compound & space group & method & N(E) within ~0.4 eV of E$_F$ [states/eV per atom] \\
\hline
tetragonal TaHfSe & #129 & HSE06+D3(BJ) & 0.426 \\